With r2SCAN0, we obtain for IrPTe in Pca21 (on the lattice of IrAsTe) a computed lowest direct band-gap energy E_dir of 2.855 eV.
Calculations on LaSnSbO6 in P312, trigonal with DD-RSH-CAM yield a computed lowest direct band-gap energy E_dir of 6.747 eV.
Calculations on Lu2CrO6 in I-42m, tetragonal with hybrid DFT (HSE06) yield a computed lowest direct band-gap energy E_dir of 4.084 eV.
Calculations on Ag2Al2Se2TeS in P1 with PBEsol+D3(BJ) yield a computed lowest direct band-gap energy E_dir of 1.190 eV.
Calculations on BaTe in Pm-3m, cubic with DD-RSH-CAM yield a computed lowest direct band-gap energy E_dir of 1.765 eV.
With DD-RSH-CAM, we obtain for Ba3Sn2O7 in Cmmm, orthorhombic (+1% isotropic strain within the (001) plane) a computed lowest direct band-gap energy E_dir of 4.862 eV.
With hybrid DFT (HSE06), we obtain for ordered Mg0.2Zn0.8Se in R3m, rhombohedral a computed lowest direct band-gap energy E_dir of 2.537 eV.
With hybrid DFT (HSE06), we obtain for NaLiZnO2 in P3m1, trigonal a computed lowest direct band-gap energy E_dir of 3.446 eV.
With PBE0-1/3, we obtain for Cu2S3 in Fdd2, orthorhombic (lattice parameters set to Ag2S3 values) a computed lowest direct band-gap energy E_dir of 3.657 eV.
With r2SCANh, we obtain for Ba3SiO in Imma, orthorhombic a computed lowest direct band-gap energy E_dir of 0.546 eV.
With CAM-B3LYP, we obtain for Ge2As2Te5 in P-3m1, trigonal (ε_[11-20] = -2.25%, uniaxial) (remark: doubtful) a computed lowest direct band-gap energy E_dir of 2.367 eV.
Calculations on Ba4Mg2BiAsSb2 in Pm with DFT-PBEsol yield a computed lowest direct band-gap energy E_dir of 0.584 eV.
Calculations on AlSiSe in R-3m (on the lattice of AlSiS) with OFR2 yield a computed lowest direct band-gap energy E_dir of 2.156 eV.
Calculations on In2AlPSb2 in Cm, monoclinic (pressurized to 1 GPa) with mTASK yield a computed lowest direct band-gap energy E_dir of 1.360 eV.
With PBE0, we obtain for ordered Mg0.25Cd0.25Hg0.5Se in I-42m, tetragonal a computed lowest direct band-gap energy E_dir of 1.693 eV.
With WC, we obtain for ordered Sr0.5Ca0.5O in I4_1/amd, tetragonal a computed lowest direct band-gap energy E_dir of 3.357 eV.